Simulation summary

With r2SCAN+rVV10, we obtain for the reaction O-H* + HfCl4 → O-HfCl3* + HCl at a full inhibitor layer of butyltrihydroxysilane (bound by Si(nBu)(OH)3 + H* → SiC4H11O2* + H2O; 2.8 per nm²), less one molecule per cell, on amorphous SiO2 with 4.1 OH per nm² (1.45 nm² cell) (remark: one patch of a glass that a learned potential made; the slab has a lower form) a Bader charge of the reacting O atom at the transition state of -1.50 e, a Bader charge of the reacting H atom at the transition state of 0.46 e, a Bader charge of the reacting Hf atom at the transition state of 2.57 e and a Bader charge of the reacting Cl atom at the transition state of -0.48 e.

With r2SCAN with semicore states, we obtain for an In atom (bonded to 6 O at 2.07 to 2.39 Å) in amorphous indium gallium zinc oxide with an atomic ratio of In:Ga:Zn = 2:2:1 (defect-free, melt-quenched sample 1) (remark: such values missed their lab check, which had only other elements; a learned potential made the glass; the sign means little, as η is near 1) a quadrupole coupling C_Q of ¹¹⁵In of -293 MHz.